Computed values

- NiHf<sub>2</sub>S<sub>4</sub> (Cm, #8), temperature: 600 K: r2SCAN meta-GGA lattice thermal conductivity within one 100 nm grain (a) 1.8 W/(m K), lattice thermal conductivity within one 100 nm grain (b) 3.4 W/(m K), lattice thermal conductivity within one 100 nm grain (c) 2.8 W/(m K)
- FeSc<sub>2</sub>SnO<sub>6</sub> (P1, #1), temperature: 300 K: r2SCAN+U lattice thermal conductivity within one 100 nm grain (a) 5.5 W/(m K), lattice thermal conductivity within one 100 nm grain (b) 5.3 W/(m K), lattice thermal conductivity within one 100 nm grain (c) 5.1 W/(m K)
- MgTi4(PO4)6 (R-3), at 600 K: r2SCAN meta-GGA lattice thermal conductivity within one 100 nm grain (a) 1.9 W/(m K), lattice thermal conductivity within one 100 nm grain (b) 1.9 W/(m K), lattice thermal conductivity within one 100 nm grain (c) 1.5 W/(m K)
- cobalt diarsenide (P2<sub>1</sub>/c, #14), temperature: 300 K: r2SCAN meta-GGA lattice thermal conductivity within one 100 nm grain (a) 15 W/(m K), lattice thermal conductivity within one 100 nm grain (b) 18 W/(m K), lattice thermal conductivity within one 100 nm grain (c) 16 W/(m K)
- Sr<sub>2</sub>FeRhO<sub>6</sub> (R-3, #148), temperature: 300 K: r2SCAN+U lattice thermal conductivity within one 100 nm grain (a) 2.4 W/(m K), lattice thermal conductivity within one 100 nm grain (b) 2.4 W/(m K), lattice thermal conductivity within one 100 nm grain (c) 2.9 W/(m K)
- lanthanum tantalate (C2/c, #15), temperature: 600 K: r2SCAN meta-GGA lattice thermal conductivity within one 100 nm grain (a) 2.1 W/(m K), lattice thermal conductivity within one 100 nm grain (b) 1.6 W/(m K), lattice thermal conductivity within one 100 nm grain (c) 2.2 W/(m K)
- Ca<sub>2</sub>MgAs<sub>2</sub> (Cmc2<sub>1</sub>, #36), temperature: 600 K: r2SCAN+rVV10 lattice thermal conductivity within one 100 nm grain (a) 1.7 W/(m K), lattice thermal conductivity within one 100 nm grain (b) 1.0 W/(m K), lattice thermal conductivity within one 100 nm grain (c) 1.3 W/(m K)
- Y<sub>3</sub>ONTe<sub>2</sub> (Pnma, #62), temperature: 600 K: r2SCAN meta-GGA lattice thermal conductivity within one 100 nm grain (a) 0.67 W/(m K), lattice thermal conductivity within one 100 nm grain (b) 2.2 W/(m K), lattice thermal conductivity within one 100 nm grain (c) 0.90 W/(m K)
- MnNb2S6 (C2/m), at 600 K: r2SCAN+rVV10 lattice thermal conductivity within one 100 nm grain (a) 0.83 W/(m K), lattice thermal conductivity within one 100 nm grain (b) 9.7 W/(m K), lattice thermal conductivity within one 100 nm grain (c) 3.6 W/(m K)
- CsCd<sub>4</sub>P<sub>3</sub> (P4/mmm, #123), temperature: 300 K: r2SCAN+rVV10 lattice thermal conductivity within one 100 nm grain (a) 1.5 W/(m K), lattice thermal conductivity within one 100 nm grain (b) 1.5 W/(m K), lattice thermal conductivity within one 100 nm grain (c) 0.48 W/(m K)
- La2Mo3O12 (C2/c), at 300 K: r2SCAN meta-GGA lattice thermal conductivity within one 100 nm grain (a) 1.4 W/(m K), lattice thermal conductivity within one 100 nm grain (b) 1.2 W/(m K), lattice thermal conductivity within one 100 nm grain (c) 1.1 W/(m K)
- SrMnGe (P4/nmm, #129), temperature: 300 K: r2SCAN+rVV10 lattice thermal conductivity within one 100 nm grain (a) 5.5 W/(m K), lattice thermal conductivity within one 100 nm grain (b) 5.5 W/(m K), lattice thermal conductivity within one 100 nm grain (c) 2.9 W/(m K)
- wurtz-stannite Cu<sub>2</sub>MnSiS<sub>4</sub>, temperature: 300 K: r2SCAN meta-GGA lattice thermal conductivity within one 100 nm grain (a) 2.2 W/(m K), lattice thermal conductivity within one 100 nm grain (b) 1.9 W/(m K), lattice thermal conductivity within one 100 nm grain (c) 2.3 W/(m K)
- MnIn<sub>2</sub>TiO<sub>6</sub> (R3, #146), temperature: 600 K: r2SCAN+U lattice thermal conductivity within one 100 nm grain (a) 2.8 W/(m K), lattice thermal conductivity within one 100 nm grain (b) 2.8 W/(m K), lattice thermal conductivity within one 100 nm grain (c) 2.6 W/(m K)
- monoclinic germanium arsenide, temperature: 300 K: r2SCAN+rVV10 lattice thermal conductivity within one 100 nm grain (a) 2.2 W/(m K), lattice thermal conductivity within one 100 nm grain (b) 14 W/(m K), lattice thermal conductivity within one 100 nm grain (c) 2.9 W/(m K)
- FeV<sub>2</sub>Se<sub>4</sub> (Cm, #8), temperature: 300 K: r2SCAN meta-GGA lattice thermal conductivity within one 100 nm grain (a) 1.7 W/(m K), lattice thermal conductivity within one 100 nm grain (b) 2.8 W/(m K), lattice thermal conductivity within one 100 nm grain (c) 1.6 W/(m K)